First-principles data

According to r2SCAN, orthorhombic ferrous iodide [Pnnm] has a largest altermagnetic splitting between spin-up and spin-down bands of 0.47 eV, an average altermagnetic (AM) splitting of opposite-spin bands of 0.058 eV and an E(lowest non-altermagnetic order) − E(lowest altermagnetic order) of 22.1 meV per magnetic atom.
According to an optimally tuned hybrid (PBE-based), dolomite CaMg(CO3)2 [R-3] has a min. direct gap minus Eg (optimally tuned hybrid DFT) of 0.53 eV, a tuned short-range exact-exchange admixture of 36.6 % and a spread of the Wannier function used for tuning of 1.61 Å².
At the r2SCAN+rVV10 level, monoclinic Sc(OH)2Br [C2/c] shows a net magnetic moment μ of 0.00 μB/atom.
At the r2SCAN+U level, tetragonal MgTi2O4 [I41/a] shows an E_f of -3.13 eV/atom.
In experiments on Y3Fe5O12 (Ia-3d), the Curie temperature is 280 °C (garnet, commercial microwave ferrite G-113). At the r2SCAN+U linear response, Monte Carlo level, cubic YIG [Ia-3d] (transition: Curie) shows a Curie temperature from linear-response exchange parameters of 442 K.
At the r2SCAN level, Na2NiCoO4 [P2/c] shows an average volume per atom of 9.5 Å³ per atom.
At the r2SCAN level, NaLi2TaO4 [Pmn21] shows a theoretical density of 4.69 g/cm^3, a formation energy ΔEcp relative to the most competing phases of 59 meV atom⁻¹ and an E_coh of 5.52 eV/atom.
At the r2SCAN level, cubic KZnH3 [Pm-3m] shows an average volume per atom of 11.1 Å³ per atom.
According to r2SCAN, tetragonal RbZn4TlSb4 [I4] has a theoretical density of 6.43 g/cm^3, a formation energy ΔEcp relative to the most competing phases of 36 meV atom⁻¹, an E_coh of 2.06 eV/atom and a DOS(EF) of 0.50 per eV per atom.
According to r2SCAN, tetragonal KCaRu4As4 [P4/mmm] has a theoretical density of 6.54 g/cm^3, a formation energy ΔEcp relative to the most competing phases of -9 meV atom⁻¹, an E_coh of 4.58 eV/atom and a DOS(EF) of 0.38 per eV per atom.
According to HSE06, triclinic Sr6Lu17AgO32 [P1] has a net magnetic moment μ of 0.00 μB/atom.
At the HSE06 level, rhombohedral sodium hydroxide [R3m] shows a theoretical bandgap of 5.53 eV.
According to r2SCAN, BaGd2O4 [Fd-3m] has an average volume per atom of 18.3 Å³ per atom.
According to HSE06, tetragonal Cs4MoO5 [I-4] has a theoretical min. direct gap of 2.99 eV.
According to r2SCAN, orthorhombic CaMnCo4 [Cmmm] has an average volume per atom of 14.9 Å³ per atom.
According to r2SCAN, tetragonal Th5Mn2Fe4Si6 [I4mm] has a theoretical density of 8.65 g/cm^3, a formation energy ΔEcp relative to the most competing phases of -2 meV atom⁻¹, an E_coh of 5.41 eV/atom and a DOS(EF) of 0.34 per eV per atom.